- V$_4$N$_2$PAs [P$\bar{6}$m2, #187]: TM formation energy -0.90 eV/atom
- Ag$_3$In [P6$_3$/mmc, #194]: PET-MAD-S 1.6 (machine-learned potential) formation energy -0.05 eV/atom
- Cs$_2$CoCl$_6$ [Fm$\bar{3}$m, #225]: WC (remark: doubtful: it includes the strain energy of another functional's geometry) formation energy -1.40 eV/atom
- TlPbGaH$_6$ [P3m1, #156]: DFT-HSE06 formation energy 0.31 eV/atom
- Ti$_3$InB [Pm$\bar{3}$m, #221]: PET-OMat-S (machine-learned potential) formation energy -0.40 eV/atom
- MgIn$_2$Se$_4$ [Fd$\bar{3}$m, #227]: optB86b-vdW formation energy -0.71 eV/atom
- TlGaPBi [Cc, #9]: PBEsol+D3(BJ) (remark: doubtful: it includes the strain energy of another functional's geometry) formation energy 0.11 eV/atom
- PdCuIn$_4$ [I422, #97]: r2SCAN+rVV10 (remark: doubtful: it includes the strain energy of another functional's geometry) formation energy -0.24 eV/atom
- Ag2AuTlTiTe4 [P-42m, no. 111]: DFT-r2SCAN formation energy -0.35 eV/atom
- TaNiAl [P-6m2]: DFT-r2SCAN formation energy -0.31 eV/atom
- TiW$_2$N$_3$ [P6$_3$mc, #186]: DFT-HSE06 (remark: doubtful: it includes the strain energy of another functional's geometry) formation energy -0.46 eV/atom
- WIr$_2$Cu [I4/mmm, #139]: DFT-PBEsol formation energy -0.16 eV/atom
- AuZnIn$_2$ [P6$_3$/mmc, #194]: r2SCAN+SOC formation energy -0.07 eV/atom
- TlTaF$_6$ [R$\bar{3}$, #148]: DFT-PBEsol formation energy -2.95 eV/atom
- Al$_2$Ni$_3$In [R$\bar{3}$m, #166]: mBEEF (remark: doubtful: it includes the strain energy of another functional's geometry) formation energy -0.18 eV/atom
- GeSc$_2$Te$_4$ [R$\bar{3}$m, #166]: r2SCAN+rVV10 formation energy -0.98 eV/atom
- LuLi$_5$F$_8$ [I$\bar{4}$m2, #119]: SevenNet-l3i5 (machine-learned potential) formation energy -3.29 eV/atom
- LiCd$_2$InTeSe$_3$ [Cm, #8]: LAK (remark: doubtful: it includes the strain energy of another functional's geometry) formation energy -0.88 eV/atom
- Sc4AuZn3 [P4/mmm]: DFT (LDA) (remark: doubtful: it includes the strain energy of another functional's geometry) formation energy -0.47 eV/atom
- LaYIr4 [F-43m]: SevenNet-0 (machine-learned potential) formation energy -0.73 eV/atom
- CdGa$_2$Se$_2$Te$_2$ [C2, #5]: DFT-r2SCAN formation energy -0.60 eV/atom
- ZnAlSbTe [R3m, #160]: PET-OMAD-S+D3(BJ) (machine-learned potential) formation energy -0.17 eV/atom
- RuP$_4$ [C222$_1$, #20]: OFR2 formation energy -0.46 eV/atom
- Sc6AlGaN2 [Fm-3m]: optB88-vdW formation energy -1.24 eV/atom